PBEsol gives orthorhombic SnGeSi2O8 [Cmmm] (10 GPa) an electron effective mass of 0.33 mₑ. PBEsol gives T2-MgAl2C2 (under biaxial strain of +2.4% in the (0001) plane, other dimensions fixed) an electron effective mass of 0.36 mₑ. PBE gives trigonal CdMgTe2 [P3m1] an electron effective mass of 0.11 mₑ. PBEsol+U predicts that rhombohedral Mg2TiGeO6 [R3] has an electron effective mass of 1.29 mₑ. GLLB-SC predicts that ScGe2SbTe5 [P3m1] has an electron effective mass of 0.58 mₑ. SCAN predicts that orthorhombic Sr2ZrHfO6 [Pmm2] has an electron effective mass of 0.60 mₑ. revTPSS predicts that YCrO3 [Pnma] (-1% biaxial strain in the (100) plane) (remark: not the ground state; doubtful) has an electron effective mass of 1.99 mₑ. LDA gives Mg2CdZn5O8 [Cm] (+1% biaxial strain in the (001) plane, other dimensions held) an electron effective mass of 0.20 mₑ.